Simulation summary

1. NbW3 in P4/mmm: mBEEF average volume per atom 15.8 Å3/atom